With r²SCAN, we obtain for a Zn atom (bonded to 4 O; 3.85 Å from the defect) at interstitial H (charge -1; as H on metal; nearest metals Zn at 1.6 Å, In at 2.0 Å, Zn at 3.2 Å, Zn at 3.3 Å and In at 3.7 Å) in InGaZnO4 (amorphous, low density, 5.53 g/cm³) (remark: not checked against measurements; a learned potential made the glass; usually not the lowest form at this charge; without the cell's charged background, about 0.2 eV higher per unit of positive charge; with the core hole its sign may differ) an initial-state Zn 1s core-level binding energy shift relative to the Zn average in the defect-free film of -0.20 eV and an initial-state Zn 1s core-level binding energy shift relative to the same atom in the defect-free structure of -0.15 eV.